Calculated properties

| Formula | Symmetry | Functional | Remark | ΔE_mix vs. I4/mmm Cs2PdH2 and I4/mmm Rb2PdH2 [meV atom⁻¹] |
|---|---|---|---|---|
| CsRbPdH2 | Cmcm, no. 63 | SCAN | doubtful: it includes the strain energy of another functional's geometry | 5.486 |